Simulation summary

formula  symmetry  system  functional  result
tetragonal Mg<sub>4</sub>RuAg<sub>3</sub>  P4/mmm  -  LDA (VWN)  electronic density of states near the Fermi level (within about 0.2 eV) 0.569 states/eV per atom
cubic ScNi<sub>4</sub>Zn  F-43m  (001) plane strained biaxially by +1.5%  PBEsol  electronic density of states near the Fermi level (within about 0.2 eV) 0.654 states/eV per atom; energy relative to the unstrained structure 4.245 meV/atom; average in-plane normal stress (+ tensile, − compressive) 3.596 GPa
hexagonal ZrMoS<sub>2</sub>Te<sub>2</sub>  P-6m2  -  HSE06  electronic density of states near the Fermi level (within about 0.2 eV) 0.444 states/eV per atom
tetragonal Sc<sub>5</sub>Ag<sub>4</sub>Zn  P4/mmm  -  MS-PBEl  electronic density of states near the Fermi level (within about 0.2 eV) 0.724 states/eV per atom